Simulation summary

CdSnGe2Te2 [R3m], neutral Sn-on-Te antisite (next to 3 Cd), 24-atom cell, from the pure elements by rev-vdW-DF2 → E_f 1.13 eV
trigonal Zn2SSe [P3m1, no. 156], neutral vacant Se site (site 2 of 3), 36 atoms per supercell, pure elements as reference by PET-OMat-S (machine-learned potential) → E_f 3.35 eV
orthorhombic calcium magnesium silicide (CaMgSi) [Pnma, no. 62], neutral vacant Si site, 24 atoms per supercell, pure elements as reference by optB88-vdW (remark: doubtful: it includes the strain energy of another functional's geometry) → E_f 2.43 eV
MgSn3O4 [I4mm], neutral Sn-on-Mg antisite, 32-atom cell, from the pure elements by r2SCAN+rVV10 (remark: doubtful: it includes the strain energy of another functional's geometry) → E_f 2.03 eV
GaAlP2 [P-4m2], neutral P vacancy, 32-atom cell, from the pure elements by GGA-PBE → E_f 3.84 eV
hexagonal niobium tungsten molybdenum selenide (NbWMo2Se8) [P-6m2, no. 187], neutral vacant Se site (site 3 of 4), 36 atoms per supercell, pure elements as reference by r2SCAN+rVV10 → E_f 3.28 eV
trigonal tantalum tin sulfide (TaSn4S10) [P-3m1, no. 164], neutral vacant Sn site (site 2 of 2), 45 atoms per supercell, pure elements as reference by optB88-vdW → E_f 5.46 eV
InGa3AlN5 [Cm], neutral Al interstitial, 30-atom cell, from the pure elements by LDA (remark: doubtful: it includes the strain energy of another functional's geometry) → E_f 4.31 eV
rhombohedral lithium tantalum niobium oxide (Li2TaNbO6) [R3, no. 146], neutral vacant Nb site, 40 atoms per supercell, pure elements as reference by GGA-PBE → E_f 17.09 eV
monoclinic magnesium zinc oxide (MgZnO2) [Cm, no. 8], neutral vacant Mg site, 32-atom supercell at -2% equibiaxial strain parallel to (10-10), pure elements as reservoirs by SCAN (remark: doubtful: it includes the strain energy of another functional's geometry) → E_f 9.09 eV
γ-Co2SiO4, neutral antisite Si on the Co sublattice, 28 atoms per supercell, pure elements as reference by vdW-DF-C09 (remark: doubtful: it includes the strain energy of another functional's geometry) → E_f -1.55 eV
half-Heusler LuPtBi, neutral vacant Lu site, 24 atoms per supercell, pure elements as reference by GGA-PBE (remark: doubtful: it includes the strain energy of another functional's geometry) → E_f 3.29 eV